| Crystal | System | Functional | Length of the new Si-Ge bond in the product [Å] |
|---|---|---|---|
| H-covered Ge(111) | reaction Si2Cl6(g) + H* → SiCl3* + SiHCl3(g) (exchange with a surface group; the two bonds swap partners) at a surface Ge atom, 1.25 nm² cell | r²SCAN+rVV10 | 2.37 |